At the PBE level, the (010) surface plane of Sc5InN6 [Cmmm, orthorhombic] (slab thickness = 6.8 Å) shows a mean distance to the nearest neighbour of 2.216 Å, a distance between the film's outermost nuclei of 4.732 Å and a shortest distance between two atoms of 2.177 Å.
According to PBEsol, the (110) surface plane of NaCl-type CdSe (slab thickness = 16.0 Å) has a mean distance to the nearest neighbour of 2.730 Å, a distance between the film's outermost nuclei of 14.10 Å and a shortest distance between two atoms of 2.676 Å.
According to PBE, the (100) surface of Ga2AlSb3 [Imm2] (6.6 Å film) has a mean distance to the nearest neighbour of 2.687 Å, a distance between the film's outermost nuclei of 4.931 Å and a shortest distance between two atoms of 2.674 Å.
According to PBEsol, the (001) surface plane of rutile SnO2 [P42/mnm, tetragonal] (slab thickness = 4.8 Å) has a mean distance to the nearest neighbour of 1.970 Å, a distance between the film's outermost nuclei of 3.395 Å and a shortest distance between two atoms of 1.955 Å.
At the PBEsol level, the (010) surface of LaAu [Cmcm] (22.7 Å film) shows a mean distance to the nearest neighbour of 3.096 Å, a distance between the film's outermost nuclei of 20.07 Å and a shortest distance between two atoms of 3.029 Å.
At the PBEsol level, the (11-20) surface plane of ScZnInO4 [R3m, rhombohedral] (slab thickness = 6.8 Å) shows a mean distance to the nearest neighbour of 1.971 Å, a distance between the film's outermost nuclei of 5.258 Å and a shortest distance between two atoms of 1.880 Å.
At the PBE+D3(BJ) level, a sheet of HfSe2 [P63/mmc] (3 layers) shows a mean distance to the nearest neighbour of 2.688 Å, a height between the outermost atoms of 16.21 Å and a mean spacing of the layers of 6.423 Å.
At the PBEsol level, the (110) surface plane of TiNbRu2 [P4/mmm, tetragonal] (slab thickness = 4.3 Å) shows a mean distance to the nearest neighbour of 2.541 Å, a distance between the film's outermost nuclei of 2.220 Å and a shortest distance between two atoms of 2.531 Å.
According to PBEsol, the (001) surface plane of B1 InN (slab thickness = 16.3 Å) has a mean distance to the nearest neighbour of 2.309 Å, a distance between the film's outermost nuclei of 13.90 Å and a shortest distance between two atoms of 2.298 Å.
At the rev-vdW-DF2 level, a sheet of WMoO6 [Pmn21] (1 layer) shows a mean distance to the nearest neighbour of 1.787 Å, a height between the outermost atoms of 6.371 Å, a lattice constant a of 3.724 Å and a lattice constant b of 3.824 Å.
At the LDA level, the (110) surface plane of rock-salt HfC (slab thickness = 11.3 Å) shows a mean distance to the nearest neighbour of 2.230 Å, a distance between the film's outermost nuclei of 9.599 Å and a shortest distance between two atoms of 2.154 Å.
According to PBEsol, the (100) surface plane of AgO4I [I-42m, tetragonal] (slab thickness = 13.0 Å) has a mean distance to the nearest neighbour of 1.893 Å, a distance between the film's outermost nuclei of 12.49 Å and a shortest distance between two atoms of 1.804 Å.
According to PBEsol, the (11-20) surface of SnGe4STe4 [R3m] (6.3 Å film) has a mean distance to the nearest neighbour of 2.630 Å, a distance between the film's outermost nuclei of 4.184 Å and a shortest distance between two atoms of 2.443 Å.
According to PBE, the (010) surface of ZrTiN [Cmmm] (3.8 Å film) has a mean distance to the nearest neighbour of 2.115 Å, a distance between the film's outermost nuclei of 2.888 Å and a shortest distance between two atoms of 2.084 Å.
At the r2SCAN level, the (10-10) surface plane of Lu4IrCuZn2 [R-3m, rhombohedral] (slab thickness = 5.5 Å) shows a mean distance to the nearest neighbour of 2.770 Å, a distance between the film's outermost nuclei of 4.404 Å and a shortest distance between two atoms of 2.635 Å.
According to r2SCAN, the (010) surface plane of Ga2AlAs3 [Imm2, orthorhombic] (slab thickness = 6.0 Å) has a mean distance to the nearest neighbour of 2.438 Å, a distance between the film's outermost nuclei of 4.447 Å and a shortest distance between two atoms of 2.424 Å.
According to PBEsol, the (11-20) surface of WMoN2 [P3m1] (7.3 Å film) has a mean distance to the nearest neighbour of 1.977 Å, a distance between the film's outermost nuclei of 6.170 Å and a shortest distance between two atoms of 1.926 Å.
According to PBE+D3(BJ), a nanosheet of BiSbSTe2 [R3m, rhombohedral] (2-layer slab) has a mean distance to the nearest neighbour of 2.929 Å, a height between the outermost atoms of 16.93 Å and a mean spacing of the layers of 9.713 Å.
At the PBEsol level, the (001) surface plane of fcc Pd (slab thickness = 9.7 Å) shows a mean distance to the nearest neighbour of 2.724 Å, a distance between the film's outermost nuclei of 7.686 Å and a shortest distance between two atoms of 2.720 Å.
At the PBEsol level, the (100) surface plane of Ga2AlNAs2 [Imm2, orthorhombic] (slab thickness = 3.7 Å) shows a mean distance to the nearest neighbour of 2.133 Å, a distance between the film's outermost nuclei of 4.363 Å and a shortest distance between two atoms of 1.801 Å.
At the PBE level, the (100) surface of Si2C [Imm2] (6.5 Å film) shows a mean distance to the nearest neighbour of 1.922 Å, a distance between the film's outermost nuclei of 5.902 Å and a shortest distance between two atoms of 1.810 Å.
At the PBEsol level, the (100) surface plane of Al3As2Sb [Imm2, orthorhombic] (slab thickness = 6.2 Å) shows a mean distance to the nearest neighbour of 2.485 Å, a distance between the film's outermost nuclei of 4.823 Å and a shortest distance between two atoms of 2.432 Å.
According to rev-vdW-DF2, a sheet of alpha-GeSe [Pnma] (2 layers) has a mean distance to the nearest neighbour of 2.553 Å, a height between the outermost atoms of 8.119 Å and a mean spacing of the layers of 5.547 Å.
At the PBE level, the (110) surface plane of Ni2InSn [Fm-3m, cubic] (slab thickness = 4.5 Å) shows a mean distance to the nearest neighbour of 2.684 Å, a distance between the film's outermost nuclei of 2.742 Å and a shortest distance between two atoms of 2.668 Å.
According to PBEsol, a (001) slab of MgAg2 (~10 Å thick ({0001} of the parent hexagonal lattice), outermost Ag replaced by Sn) has a mean distance to the nearest neighbour of 2.811 Å, a height between the outermost atoms of 7.782 Å and a distance from a replaced site to the nearest atom of the rest of the film of 2.887 Å.
According to r2SCAN, the (11-20) surface plane of GaBP2 [R3m, rhombohedral] (slab thickness = 7.1 Å) has a mean distance to the nearest neighbour of 2.035 Å, a distance between the film's outermost nuclei of 6.184 Å and a shortest distance between two atoms of 1.927 Å.
According to PBE, the (001) surface of TiO2(B) [C2/m] (12.7 Å film) has a mean distance to the nearest neighbour of 1.865 Å, a distance between the film's outermost nuclei of 11.01 Å and a shortest distance between two atoms of 1.790 Å.
At the PBEsol level, the (10-11) surface plane of Fe2Ni [P-3m1, trigonal] (slab thickness = 5.9 Å) shows a mean distance to the nearest neighbour of 2.388 Å, a distance between the film's outermost nuclei of 3.973 Å and a shortest distance between two atoms of 2.382 Å.
At the r2SCAN level, the (100) surface plane of Lu2Pd2Pb [P4/mbm, tetragonal] (slab thickness = 3.8 Å) shows a mean distance to the nearest neighbour of 2.830 Å, a distance between the film's outermost nuclei of 2.200 Å and a shortest distance between two atoms of 2.763 Å.
At the PBEsol level, the (100) surface plane of TaNb3N4 [Imm2, orthorhombic] (slab thickness = 5.9 Å) shows a mean distance to the nearest neighbour of 2.100 Å, a distance between the film's outermost nuclei of 4.214 Å and a shortest distance between two atoms of 2.029 Å.
At the PBEsol level, the (111) surface plane of antifluorite Mg2Ge (slab thickness = 11.0 Å) shows a mean distance to the nearest neighbour of 2.720 Å, a distance between the film's outermost nuclei of 8.835 Å and a shortest distance between two atoms of 2.684 Å.
At the PBEsol level, the (110) surface plane of zinc-blende CdTe (slab thickness = 11.4 Å) shows a mean distance to the nearest neighbour of 2.767 Å, a distance between the film's outermost nuclei of 9.576 Å and a shortest distance between two atoms of 2.746 Å.